First-principles data

Ga₃In₂As₂Sb₃ (Imm2) by PET-OMAD-S+D3(BJ) (machine-learned potential) -> elastic Debye temperature θD 228.2 K
Sr₂RbCsCl₆ (Cmmm) by PBEsol -> elastic Debye temperature θD 184.8 K
Li2SiSe3 (Cmc21) by r²SCAN -> elastic Debye temperature θD 244.5 K
TiZrMg₂O₆ (P2₁/c) by rigid-ion Morse (force field) -> elastic Debye temperature θD 713.3 K
Rh₂K₂Se₃S (Cm) by r²SCAN -> elastic Debye temperature θD 302.9 K
Y₄SeS₃Te₂ (C2) by HSE06 -> elastic Debye temperature θD 250.6 K
Ga₅As₃Se₃ (Pmm2) by PBEsol -> elastic Debye temperature θD 264.3 K
YTaO4 (I41md) by PBEsol -> elastic Debye temperature θD 423.7 K
LiBa2Sr2B3N6 (Fmmm) by PET-OMAD-S (machine-learned potential) -> elastic Debye temperature θD 410.5 K
AgLaCaSe₃ (P2₁/m) by PBEsol -> elastic Debye temperature θD 213.5 K
SnMgBaAs₂ (Cmc2₁) by PBEsol -> elastic Debye temperature θD 228.7 K
AlGaPdLa (R3m) by PBEsol -> elastic Debye temperature θD 296.2 K